Calculated properties

PBEsol on HSE06 geometries gives a substitutional La impurity at the Hf site next to a substitutional F impurity at the O site in hafnium zirconate in Pc, no. 7 (polar orthorhombic phase, Hf and Zr in alternate (001) planes, charge +1, spin 1/2, on the O site with 1 Hf and 2 Zr at a mean 2.11 Å, about C1 symmetry, nucleus: Zr with 7 O at 2.01 to 2.35 Å, 2.11 Å from the atom with the most spin) (remark: a lower, rearranged state exists) a quadrupole coupling eQVzz/h of ⁹¹Zr of -15.3 MHz and a net spin on the atom (in its Voronoi cell) of -0.007 electrons.

DD-PBE0 on HSE06 geometries gives a substitutional Si impurity at the Zr site next to a substitutional Cl impurity at the O site in m-zirconium(IV) oxide (charge 0, spin 1/2, on the O site with 3 Zr at a mean 2.09 Å, about C1 symmetry, nucleus: Zr with 7 O at 2.05 to 2.31 Å, 3.3 Å from the atom with the most spin) (remark: not checked against measurements; this charge is never the stable one) a quadrupole coupling eQVzz/h of ⁹¹Zr of -22.6 MHz.